First-principles data

SiO2/4H-SiC(1-100), C atom (bonded to 4 Si at 1.84 to 1.92 Å; 3.1 Å from the defect's centre; 1.9 Å into the 4H-SiC from the interface) at a C vacancy (charge +2; 3.7 Å into the 4H-SiC from the interface) in a stack
functional: DFT-HSE06
remark: one small model of the interface
ground-state IAO charge of C: -1.07 e